compound	case	functional	remark	result
transfer of a (CH3)3CN ligand from adsorbed Mo((CH3)3CN)2(N(CH3)2)2 to the Mo(321) surface, giving Mo((CH3)3CN)(N(CH3)2)2* + (CH3)3CN*, with 5.4 Si atoms per nm² already adsorbed	1.67 nm² cell	harmonic transition-state theory on RPBE//rev-vdW-DF2	may be too fast, as any rise to the separated fragments isn't counted	log10 of the reaction probability per collision from the gas (300 °C) -27.0
the aqueous cleavage of the Si-Si bond of SiH(SiH3)2-SiH3 (a cluster model of silicon) by HF	6 further explicit waters, etchant at 1 mol/L, direct path with no adduct	PBE0-D3(BJ)/SMD//B3LYP-D4	this method missed its lab check	Gibbs energy of the reactant complex relative to the separated reactants (25 °C) 29.2 kJ/mol; Gibbs energy of the transition state relative to the separated reactants (Si-F forms, Si-Si breaks and H transfer, 25 °C) 128.0 kJ/mol; Gibbs energy of the product complex relative to the separated reactants (25 °C) -6.8 kJ/mol
adsorbed AlHCl2 → adsorbed AlHCl + adsorbed Cl on η2-CuAl(001) with Al/Cu termination, lattice axes labelled so that b < c < a	-	r2SCAN+rVV10//rev-vdW-DF2	the same calculation in rev-vdW-DF2 missed its lab check	activation barrier from the adsorbed reactant 0.55 eV; energy of the transition state relative to the gas-phase reactant -1.68 eV
adsorbate-free W (110) facet	C atom (bonded to 3 H and C; 2.8 Å above the adsorbate-free surface's top heavy atom) of intact adsorbed ZnEt2, coverage 0.88 per nm²	r2SCAN on r2SCAN+rVV10 geometries	at best metastable, as a reacted form is lower	Bader charge of C (ground state) -0.03 e; Bader charge of C (with the core hole, counting its charge) -1.12 e; adsorbate's gain of Bader electrons with the core hole (which overstates the charge transfer) 0.53